Calculated properties

Crystal; Symmetry; Theory; Volume [Å³ per atom]
BaLaCuSe3; Pnma; r2SCAN meta-GGA; 28
K2U3Te4O18; P-1; r²SCAN+rVV10; 16
ScNi12Sn3; P4/mmm; r2SCAN meta-GGA; 12
Ca2HoTaO6; P21/c; HSE06 hybrid DFT; 13